{"formula": "aluminium antimonide (AlSb)", "sg": "F-43m, No. 216", "case": "PKA on the Al sublattice, single 18.8 eV recoil along [-1 -0.72 0.65] in a 144-atom cell at 0 K, 4-fold Sb coordination, launched 11° from the vector to a bonded neighbour, initial line of flight passing 0.5 Å from the Sb atom 2.6 Å ahead", "xc": "HSE06 on r2SCAN geometries", "remark": "not checked against measurements; run without spin, though a magnetic state lies lower", "excess energy of the relaxed damaged cell over the undamaged cell [eV]": 4.84}
{"formula": "GaN", "sg": "P63mc", "case": "recoiling N atom, wurtzite structure, bonded to 4 Ga, 192-atom cell at 0 K, kicked about 3° off [11-20], 38° from pointing at a bonded neighbour, on a line that passes 0.2 Å from the N atom 3.2 Å ahead, one trajectory after a recoil of 15.7 eV", "xc": "PBEsol on r2SCAN geometries", "remark": "not checked against measurements", "excess energy of the relaxed damaged cell over the undamaged cell [eV]": 6.75}
{"formula": "ordered In0.5Ga0.5As", "case": "PKA on the As sublattice, CuAu-ordered zinc blende, struck atom bonded to 2 Ga and 2 In, 144-atom supercell at 0 K, kick along [0.53 -1 -0.79], 57° off the nearest bond, aimed 1.5 Å wide of the In atom 4.7 Å ahead", "xc": "r2SCAN molecular dynamics", "remark": "not checked against measurements", "excess energy of the relaxed damaged cell over the undamaged cell following a recoil of 11.9 eV [eV]": 6.18}
{"formula": "aluminium arsenide (AlAs)", "sg": "F-43m, No. 216", "case": "PKA on the Al sublattice, E_recoil = 10.9 eV, single run, T = 0 K, N = 144 atoms, CN = 4 (As), PKA direction [0.27 -0.77 1], 48° off the PKA→As bond vector, impact parameter b = 1.0 Å to Al 3.9 Å ahead", "xc": "RPBE on r2SCAN geometries", "remark": "not checked against measurements", "excess energy of the relaxed damaged cell over the undamaged cell [eV]": 4.70}
{"formula": "gallium monophosphide (GaP)", "sg": "F-43m, No. 216", "case": "PKA on the Ga sublattice, E_recoil = 35.7 eV, single run, T = 0 K, N = 144 atoms, CN = 4 (P), PKA direction [1 1 0.17], 28° off the PKA→P bond vector, impact parameter b = 0.5 Å to Ga 3.8 Å ahead", "xc": "RPBE on r2SCAN geometries", "remark": "not checked against measurements; the atoms were still rearranging at a trajectory's end", "excess energy of the relaxed damaged cell over the undamaged cell [eV]": 7.11}
{"formula": "boron nitride (BN)", "case": "PKA on the N sublattice, h-BN structure, bonded to 3 B, 192-atom cell, 0 K, r2SCAN+rVV10 lattice parameters, PKA direction [0.76 -1 0.24 -0.22] in four-index notation, 24° off-bond, 0.6 Å impact parameter on the B atom 1.3 Å ahead", "xc": "r2SCAN molecular dynamics", "remark": "not checked against measurements", "excess energy of the relaxed damaged cell over the undamaged cell following a recoil of 32.6 eV [eV]": 9.33, "excess energy of the relaxed damaged cell over the undamaged cell following a recoil of 35.7 eV [eV]": 9.30}
{"formula": "HfO2", "case": "recoiling O atom, monoclinic baddeleyite structure, axes a < b < c, β = 99°, bonded to 3 Hf, 192-atom cell at 0 K, kicked along [1 -0.98 0.34], 17° from pointing at a bonded neighbour, on a line that passes 0.6 Å from the Hf atom 2.0 Å ahead", "xc": "r2SCAN molecular dynamics", "remark": "not checked against measurements", "excess energy of the relaxed damaged cell over the undamaged cell following a recoil of 42.8 eV [eV]": 5.05}
{"formula": "diantimony tritelluride (Sb2Te3)", "case": "PKA on the Te sublattice, tetradymite-type (R-3m), 3-fold Sb coordination of the PKA, 140 atoms, 0 K, r2SCAN+rVV10 lattice constants, PKA direction [0.93 -1 0.07 0.06] in four-index hexagonal notation, 19° from the nearest PKA→neighbour bond vector, passing 1.0 Å from the Sb atom 2.8 Å along its path, one run with E_PKA = 18.8 eV", "xc": "r2SCAN meta-GGA", "remark": "not checked against measurements", "excess energy of the relaxed damaged cell over the undamaged cell [eV]": 3.43}
{"formula": "gallium(III) antimonide (GaSb)", "sg": "F-43m, No. 216", "case": "PKA on the Ga sublattice, E_recoil = 11.9 eV, single run, T = 0 K, N = 144 atoms, CN = 4 (Sb), PKA direction [1 1 0.17], 28° off the PKA→Sb bond vector, impact parameter b = 0.5 Å to Ga 4.3 Å ahead", "xc": "PBEsol on r2SCAN geometries", "remark": "not checked against measurements", "excess energy of the relaxed damaged cell over the undamaged cell [eV]": 3.87}
{"formula": "InGaZnO4", "case": "recoiling O atom, layered, Ga/Zn-ordered structure, axes b < a < c, bonded to 1 Ga and 3 In, 182-atom cell at 0 K, kicked about 3° off [100], 62° from pointing at a bonded neighbour, on a line that passes 0.9 Å from the In atom 3.9 Å ahead, one trajectory after a recoil of 14.3 eV", "xc": "HSE06 on r2SCAN geometries", "remark": "not checked against measurements; may depend on the k-points and the cell's size", "excess energy of the relaxed damaged cell over the undamaged cell [eV]": 6.46}
{"formula": "silicon(IV) oxide (SiO2)", "case": "PKA on the Si sublattice, α-quartz phase, primary knock-on atom with 4 bonds to O, 180 atoms, T = 0 K, initial velocity along [-0.06 -0.94 1 0.29] at 48° to one of its bond vectors, aimed 1.2 Å off the O atom 1.1 Å ahead", "xc": "r2SCAN molecular dynamics", "remark": "not checked against measurements", "excess energy of the relaxed damaged cell over the undamaged cell following a recoil of 35.7 eV [eV]": 11.90}
{"formula": "WSe2", "case": "recoiling W atom, 2H polytype, bonded to 6 Se, 150-atom cell at 0 K, at r2SCAN+rVV10's lattice, kicked along [0.69 0.31 -1 -0.51], 31° from pointing at a bonded neighbour, on a line that passes 1.3 Å from the Se atom 2.2 Å ahead, one trajectory after a recoil of 27.1 eV", "xc": "PBEsol on r2SCAN geometries", "remark": "not checked against measurements", "excess energy of the relaxed damaged cell over the undamaged cell [eV]": 9.04}